Calculated properties

Formula  Symmetry  Case  Method  Remark  Result
gaseous ZnHBr⁻  -  doublet, anion of: bromohydridozinc  ωB97X-D3(BJ)  -  harmonic wavenumber of normal mode 1 of 3 in order of increasing frequency 194 cm^-1; harmonic wavenumber of normal mode 2 of 3 in order of increasing frequency 437 cm^-1; harmonic wavenumber of normal mode 3 of 3 in order of increasing frequency 1513 cm^-1
otherwise H-terminated Ge(110)  -  band of the bend of GeH bonded to three Ge (2 modes per cell) at the reacting site after the step SiH3* → SiH* + H2(g) (at two bonded surface atoms (Ge-SiH3 and Ge-H)), lateral cell size 1.4 nm²  PBEsol  the product may have lower forms  harmonic band position averaged over modes with intensities as weights 534 cm^-1
beta-Si3N4  P63/m  C on Si's site next to Mg on Si's site, charge -2, C1 symmetry, local vibrational mode: the 3rd highest of 3 found about its light atoms, mostly of atoms other than the defect's C, in a phonon gap  r2SCAN  its lab check passed, but had no case like this; further local modes may be missing  harmonic vibrational wavenumber 780 cm^-1; harmonic frequency with ¹³C substituted for ¹²C at the defect C atom 779 cm^-1
hydroxylated α-cristobalite SiO2(101) (single silanols, 4.9 OH/nm²)  -  gain peak (mostly the bend of OH bonded to Hf and Si) in the infrared difference spectrum (after less before, reacting groups only, field normal to the surface, 20 cm-1 line width) of the step O-H* + HfBr4 → O-HfBr3* + HBr, lateral cell size 1.6 nm²  r²SCAN+rVV10  such values missed their lab check in r2SCAN+rVV10; the product may have lower forms  ω_harm 1151 cm^-1
ZnGaInO4  P2/m, monoclinic  vacancy–N defect pair (V_{O}–N_{O}), Ga and Zn ordered in rows, charge +1, Cs symmetry, local vibrational mode: the only one  r2SCAN  its lab check passed, but had no case like this  harmonic vibrational wavenumber 806 cm^-1; harmonic LVM frequency (defect nitrogen as ¹⁵N instead of ¹⁴N) 783 cm^-1
gaseous PbBr3  -  name: lead tribromide  ωB97X-D3(BJ)  -  harmonic wavenumber of normal mode 1 of 6 in order of increasing frequency 50 cm^-1; harmonic wavenumber of normal mode 2 of 6 in order of increasing frequency 51 cm^-1; harmonic wavenumber of normal mode 3 of 6 in order of increasing frequency 61 cm^-1; harmonic wavenumber of normal mode 4 of 6 in order of increasing frequency 208 cm^-1; harmonic wavenumber of normal mode 5 of 6 in order of increasing frequency 230 cm^-1; harmonic wavenumber of normal mode 6 of 6 in order of increasing frequency 230 cm^-1
diamond cubic Si  Fd-3m  N on Si's site next to N on Si's site, charge 0, D3d symmetry, local vibrational mode: the 2nd highest of 2, shared by the defect's N and N, 2-fold degenerate  HSE06 at r²SCAN's lattice  -  harmonic frequency calculated in the 64-atom host supercell with one k-point 684 cm^-1
HfZrO4  Pc  interstitial H, polar orthorhombic phase, Hf and Zr in alternate (001) planes, charge -1, C1 symmetry, local vibrational mode: the 3rd highest of 3  PBEsol at r²SCAN's lattice  -  harmonic frequency calculated in the 96-atom host supercell with one k-point 1040 cm^-1
hydroxylated α-Al2O3(0001), with 15.3 bridging OH per nm²  -  band of the bend of OH bonded to two Al (3 modes per cell) at the reacting site after the step O-H* + SiCl4 → O-SiCl3* + HCl, 1.4 nm² cell  r²SCAN+rVV10  such values missed their lab check in r2SCAN+rVV10; the product may have lower forms; less sure, as it couples to atoms that were held  harmonic band position averaged over modes with intensities as weights 859 cm^-1; harmonic frequency with H replaced by D 687 cm^-1
Ru(0001) (clean)  -  band of the bend of NH bonded to N and two Ru (the lower in wavenumber of 2 such; one mode per cell) at the reacting site after the step N2H4 → NHNH2* + H* (N2H4 dissociates at a bond to H), lateral cell size 1.0 nm²  PBEsol  such values missed their lab check in r2SCAN+rVV10; the product may have lower forms  ω_harm 687 cm^-1
monoclinic HfO2  P21/c  Ta on Hf's site next to interstitial H, charge 0, C1 symmetry, local vibrational mode: the 3rd highest of 3  RPBE at r²SCAN's lattice  -  harmonic vibrational wavenumber 1006 cm^-1
bare Mo(110)  -  band of the rock of CH3 bonded to C (mixed with the C-C stretch of CH3 bonded to C; the lower in wavenumber of 2 such; one mode per cell) at the reacting site after the step EtSH → SEt* + H* (EtSH dissociates at a bond to H), 1.1 nm² cell  r²SCAN+rVV10  such values missed their lab check in r2SCAN+rVV10; the product may have lower forms  ω_harm 967 cm^-1; harmonic frequency with H replaced by D 746 cm^-1
clean Si0.75Ge0.25(001)-2×1  -  band of the rock of SiH2 bonded to Si (mixed with the wag of SiH2 bonded to Si; one mode per cell) at the reacting site after the step Si2H6(g) → Si2H5* + H* (at the two atoms of one dimer (bare Si and bare Si)), lateral cell size 2.4 nm²  PBEsol  the product may have lower forms  ω_harm 501 cm^-1
clean GaN(0001)-2×2 with Ga adatoms  -  band of the O-H stretch of OH bonded to Ga (one mode per cell) at the reacting site after the step H2O(g) → OH* + H* (at an adatom and the nearest rest atom (bare Ga and bare Ga)), lateral cell size 1.0 nm²  PBEsol  the product may have lower forms  ω_harm 3626 cm^-1
4H-SiC  P63mc  B on C's site next to interstitial C, 4H polytype, charge -1, Cs symmetry, local vibrational mode: the 2nd highest of 3 found about its light atoms  PBEsol at r²SCAN's lattice  -  harmonic vibrational wavenumber 1038 cm^-1
gaseous YFCl2⁺  -  doublet, cation of: dichlorofluoroyttrium  ωB97X-D3(BJ)  -  harmonic wavenumber of normal mode 1 of 6 in order of increasing frequency 87 cm^-1; harmonic wavenumber of normal mode 2 of 6 in order of increasing frequency 97 cm^-1; harmonic wavenumber of normal mode 3 of 6 in order of increasing frequency 214 cm^-1; harmonic wavenumber of normal mode 4 of 6 in order of increasing frequency 265 cm^-1; harmonic wavenumber of normal mode 5 of 6 in order of increasing frequency 370 cm^-1; harmonic wavenumber of normal mode 6 of 6 in order of increasing frequency 676 cm^-1
monoclinic Ga2O3  -  O–O defect pair (O_{i}–O_{i}), charge +2, at a 3-fold site of O, C1 symmetry, local vibrational mode: the 2nd highest of 2, shared by the defect's O and O  r2SCAN  its lab check passed, but had no case like this  harmonic vibrational wavenumber 920 cm^-1; harmonic vibrational wavenumber after ¹⁶O → ¹⁸O substitution of both defect O atoms 893 cm^-1
cassiterite (SnO2)  -  H–vacancy defect pair (H_{i}–V_{Sn}), charge -3, C1 but nearly Cs symmetry, local vibrational mode: the highest of 3 found about its light atoms, mainly a stretch of O-H  HSE06 at r²SCAN's lattice  further local modes may be missing  harmonic vibrational wavenumber 3587 cm^-1